{"compound": "LiBePdBr5", "space_group": "Pm", "system": "compare: mixture", "method": "RPBE against the same mixture", "energy in RPBE above the mixture of its competing phases [meV per atom]": 14}
{"compound": "Li5Zn2Si2", "space_group": "#164", "method": "r2SCAN+rVV10", "density [g/cm³]": 3.00, "energy above competing phases [meV/atom]": 2, "cohesive energy [eV/atom]": 2.64, "states at Fermi level [per eV per atom]": 0.13}
{"compound": "LiCo2O4", "space_group": "#74", "method": "r2SCAN+U", "magnetic moment [μB per atom]": 0.00}
{"compound": "YAs2O4Cl", "space_group": "Amm2", "method": "G0W0 with spin-orbit coupling", "calculated band gap [eV]": 4.36}